With HSE06, we obtain for rock-salt ThN (Fm-3m) an energy of formation of -1.63 eV/atom. In the lab, it shows a formation enthalpy of -93.5 kcal/mol (single crystal, 298 K).